Simulation summary

Task: estimate the r2SCAN+U result for Y2FeIrO7 in Imma, no. 74.
Answer: magnetic moment on the iron atom 3.94 μ_B and magnetic moment on the iridium atom -0.81 μ_B

Task: estimate the r2SCAN result for GdPd2Si in Pnma, no. 62.
Answer: magnetic moment on the gadolinium atom 7.08 μ_B